Within DFT (PBEsol), a (10-10)-oriented NiZnSn2 surface (P-3m1) (14.4 Å slab) is found to have a density of states within about 0.2 eV of the Fermi level of 0.437 states/eV per atom. a (10-10)-oriented MnNbC2 surface (P63/mmc) (7.3 Å slab) was studied in DFT (PBEsol) (remark: doubtful), where its work function equals 4.64 eV. Within HSEsol, a (11-20)-oriented CdHgSSe surface (R3m) (8.5 Å slab) is found to have a calculated smallest direct gap of 1.817 eV. Within DFT (PBE), a (001)-oriented rock-salt HfN surface (Fm-3m) (6.8 Å slab) is found to have a mean distance to the nearest neighbour of 2.213 Å, a distance between the film's outermost nuclei of 4.743 Å and a shortest distance between two atoms of 2.143 Å. ZnCd3S3Se (Cm) was studied in DFT (PBEsol), where its mean electron effective mass equals 0.11 electron masses. Within PET-OMAD-S+D3(BJ) (machine-learned potential), a (100)-oriented ordered Ge0.5Si0.5O2 surface (P21) (13.2 Å slab) is found to have a surface energy of 1.50 J/m². body-centered cubic V was studied in DFT (PBE), where its lattice constant a equals 2.998 Å, its density equals 6.277 g/cm³, its mean distance to the nearest neighbour equals 2.597 Å and its shortest distance between two atoms equals 2.597 Å. In the lab, it shows a = 3.03 Å (bcc) and a density of 6.1 g/cm³ (bcc). A neutral N interstitial in TaNbC2 (R-3m) (28-atom cell, from the pure elements) was studied in PET-OMAD-S (machine-learned potential), where its formation energy equals 3.59 eV.